Simulation summary

r2SCAN meta-GGA gives Fe7PtN2 (Fm-3m) a λ<sub>dip</sub> (reflectance) of 410 nm and a R<sub>min</sub> at the reflectivity dip of 44 %.